crystal, symmetry, method, computed Eg (direct) [eV], computed E_gap with SO coupling [eV], computed SOC-corrected minimum direct gap [eV]
Cu2WSe4, I-42m, HSE06, 2.17, 1.92, 2.14